Calculated properties

Q: What does HSE06 give for AsLiPtS<sub>2</sub> in #4?
A: The calculated least direct gap is 2.74 eV.